Computed values

AlV2N in P6_3/mmc, #194, neutral point defect Al_V, supercell of 32 atoms by r²SCAN → near-Fermi-level density of states (DOS, window half-width ≈ 0.4 eV) 0.659 states/eV per atom
NiMn2O8, point defect Fe_Mn in a sheet, sublattice concentration 1/6 by GAM → WF 7.31 eV
uranyl metaborate (UB2O6) in C2/c, #15, two-dimensional crystal, 2 monolayers by rVV10 (remark: doubtful) → directionally averaged hole effective mass (harmonic mean) 6.423 m0
Zn2HgO3 in Fdd2, #43, (010) facet, t_film = 15.3 Å by r2SCAN+SOC → electron affinity (EA) 5.23 eV
SnFrAs in P6_3mc, #186, (10-10) facet, t_film = 3.7 Å by HSE → electron affinity (EA) 2.82 eV
AuYSi in Pnma, #62 by SevenNet-0 (machine-learned potential) (remark: without LO-TO splitting) → highest optical phonon frequency at Γ 284 cm^-1
In3Mg4 in P6_3/m, #176, (0001) facet, t_film = 10.6 Å by GGA-PBEsol → E_surf 0.47 J m⁻²
HgZn4SeTe4 in R3m, (11-20) surface, 4.3 Å film by HISS → theoretical E_gap 3.18 eV